Calculated properties

1. aqueous conversion of [Ti(C4H4O6)(OH)2(H2O)2] (distorted octahedral, singlet, ligand bound by 1 alcohol O and 1 carboxyl O, protonated at alcohol O and carboxyl O) to [Ti(C4H3O6)(OH)(H2O)2] (octahedral, singlet, ligand bound by 1 alcohol O and 2 carboxyl O, protonated at alcohol O), balanced by liquid water; ligand, in any protonation state: L-tartrate: PBE0-D3(BJ)/SMD//B3LYP-D4 with no outer waters (remark: not checked against measurements) standard Gibbs energy change at 25 °C 3.0 kJ/mol
2. an isolated pair of neutral Ne and Sr atoms, lowest electronic state found, relative to the separate atoms: scalar-relativistic MP2 (remark: not checked against measurements) interaction energy (0.2 Å apart) 7321.8 eV, interaction energy (0.25 Å apart) 4612.2 eV, interaction energy (0.3 Å apart) 3024.4 eV, interaction energy (0.35 Å apart) 2060.8 eV, interaction energy (0.4 Å apart) 1458.0 eV, interaction energy (0.45 Å apart) 1067.9 eV
3. InGaZnO₄ in #10, substitutional Li impurity at the Zn site, Ga and Zn ordered in rows, charge -1, atom: O with 2 Ga at 1.87 Å, 1 Li at 2.02 Å and 1 Zn at 2.25 Å, 2.0 Å from the defect: r2SCAN ΔSCF (remark: such values missed their lab check) core-level O 1s binding-energy shift (relative to the same site in the perfect crystal) -0.76 eV, core-level O 1s binding-energy shift (relative to the mean over O's sites in the perfect crystal) -0.50 eV, initial-state part of the O 1s shift (relative to the same site in the perfect crystal) -0.85 eV, final-state (screening) part of the O 1s shift (relative to the same site in the perfect crystal) 0.09 eV
4. the gas-phase dissociation Mo(MeCp)(NO)⁻ → Mo(MeCp)⁻ + NO: ωB97M-V//ωB97X-D3(BJ) (remark: not checked against measurements) dissociation energy at 0 K 3.54 eV
5. model of the nitrided Si(110)–SiO₂ interface, Si atom (bonded to 1 N at 1.77 Å and 3 Si at 2.34 to 2.45 Å; 0.7 Å into the Si from the interface) in a stack: PBEsol ΔSCF on HSE06 geometries (remark: atoms' shifts narrowly missed their lab check; one small model of the interface; the frozen core made Si's shifts 12% too large in test molecules) core-level Si 2p binding-energy shift (relative to the mean line inside the Si) 0.76 eV, initial-state part of the Si 2p shift (relative to the mean line inside the Si) 0.52 eV, final-state (screening) part of the Si 2p shift (relative to the mean line inside the Si) 0.24 eV
6. hydroxylated α-quartz SiO₂(0001) surface with a geminal silanol density of 9.7 OH/nm², etch step (*O)2Si(OH)2 + HF(g) + NH3(g) → (*O)SiF(OH)2 + *OH + NH3(g) (HF breaking the Si-O back bond, with NH3 as the proton's relay), periodic surface cell, 1.44 nm² in area: transition-state theory on ωB97M-V//r2SCAN+rVV10 (remark: r2SCAN+rVV10 missed its lab check on barriers; a lower path may exist; the products lie above the transition state) log10 of the rate constant of crossing the barrier in s⁻¹ (from the adsorbed state, 25 °C) -12.8, log10 of the rate constant of crossing the barrier in s⁻¹ (from the adsorbed state, 250 °C) -2.4, log10 of the rate constant of crossing the barrier in s⁻¹ (from the adsorbed state, 600 °C) 3.1
7. the reaction Mo((CH3)3CN)2Cl2* + Si* → Mo((CH3)3CN)2Cl* + SiCl* on Mo(110): RPBE//rev-vdW-DF2 activation barrier from the separately adsorbed reactants 1.42 eV
8. Si(100)-(2×1), with one H on each dimer atom, reaction Si-H* + SiMe3(NMe2) → Si-NMe2* + SiHMe3 (SiMe3(NMe2) = (dimethylamino)trimethylsilane), 1.18 nm² cell, gas at 10 Pa: transition-state theory on ωB97M-V//r2SCAN+rVV10 (remark: r2SCAN+rVV10 missed its lab check on sticking probabilities; with estimated vibrations) log10 of the rate constant of the reaction from the adsorbed state in s⁻¹ (250 °C) -3.9